Simulation summary

D1a MoNi4(100) surface (thickness t = 8.5 Å) was studied in LDA, where its work function φ equals 4.99 eV.